Task: estimate the PBEsol result for randomly placed Al atoms on Si sites in CoSi2 (space group Fm-3m) (2.9 per 100 lattice sites, or 4% of the Si sites).
Answer: smallest nearest-neighbour separation between aluminum atoms 2.68 Å, minimum interatomic distance r_min for Al-Co pairs 2.35 Å, minimum interatomic distance r_min for Al-Si pairs 2.64 Å, smallest nearest-neighbour separation between cobalt atoms 3.61 Å, minimum interatomic distance r_min for Co-Si pairs 2.26 Å and smallest nearest-neighbour separation between silicon atoms 2.61 Å